First-principles data

hexagonal gallium nitride (P6_3mc), Ge replacing Ga at an edge-type threading dislocation with an a-type Burgers vector, Burgers vector 1/3⟨11-20⟩, line along [0001], glide plane (1-100), core structure: 8 ring, one defect per 10.4 Å of line by r2SCAN → nearest-neighbor distance of Ge at the dislocation core, charge state +1 1.79 Å, Löwdin Q(Ge), core site, charge state +1 1.27 e, distance r from the core center, most stable site, charge state +1 2.0 Å, excess Voronoi cell volume in the defect-free core at its preferred segregation site (charge state +1) -8.3 %